Computed values

[r2SCAN meta-GGA] Y5Si2B8 [P4/mbm]: net spin moment = 0.00 μ_B/atom
[r2SCAN meta-GGA] Tm9Ca4H4O8F15 [P63mc] (remark: 4f moments left out): net spin moment = 0.00 μ_B/atom
[r2SCAN meta-GGA] Al2Ag6GeO6 [P-31m]: net spin moment = 0.00 μ_B/atom
[r²SCAN+rVV10] α-BiAsO4: net spin moment = 0.00 μ_B/atom
[r2SCAN meta-GGA] half-Heusler TaCoSn [F-43m]: net spin moment = 0.00 μ_B/atom
[r²SCAN+rVV10] AgLiTe6 [P1]: net spin moment = 0.00 μ_B/atom
[r2SCAN meta-GGA] AgCuB2Se4 [I-4]: net spin moment = 0.00 μ_B/atom
[HSE06 hybrid DFT] TiPo2O6 [Pbcn]: net spin moment = 0.00 μ_B/atom
[r²SCANh] Ca4GeTe5 [R-3m]: net spin moment = 0.00 μ_B/atom
[r²SCAN+rVV10] CdSb2S4 [C2/m]: net spin moment = 0.00 μ_B/atom
[r2SCAN meta-GGA] Pt3AuO6 [Cmmm]: net spin moment = 0.08 μ_B/atom
[r2SCAN meta-GGA] ZnBeS2 [Pmc21]: net spin moment = 0.00 μ_B/atom